compound & symmetry & system & theory & remark & dissociative chemisorption energy of CO with fragments on neighbouring sites at the r²SCAN level [eV] \\
\hline
MoGaGe & Fdd2 & (111)-oriented surface & r²SCAN & on the Ga side of (111), next to Ga and Mo & -1.29 \\